Computed values

r2SCAN+U shifted to the HSE06 gap run on ScGa2MoO6 (C2/c) finished: optical absorption edge at 1 μm⁻¹ (direct transitions only) = 3.43 eV, calculated excess of the optical onset over the energy gap = 0.66 eV, optical absorption edge at 10 μm⁻¹ (direct transitions only) = 4.62 eV, α at 589 nm (direct transitions only) = 0.00 per μm, η_max of an ideal 0.5 μm thick solar cell (direct transitions only) = 1.9 %
r2SCAN+rVV10 shifted to the HSE06 gap run on wurtzite MgTe (#186) finished: optical absorption edge at 1 μm⁻¹ (direct transitions only) = 3.40 eV, calculated excess of the optical onset over the energy gap = 0.03 eV, optical absorption edge at 10 μm⁻¹ (direct transitions only) = 4.34 eV, α at 589 nm (direct transitions only) = 0.00 per μm, η_max of an ideal 0.5 μm thick solar cell (direct transitions only) = 1.6 %